{"compound": "orthorhombic V4Mn3Ru", "space_group": "Pmmm", "method": "r²SCAN", "NN V–Mn separation [angstrom]": 2.58, "NN V–Ru separation [angstrom]": 2.59}
{"compound": "Sr2AuGa3", "space_group": "Pmm2", "method": "r²SCAN", "density of states at the Fermi level [per eV per atom]": 0.29}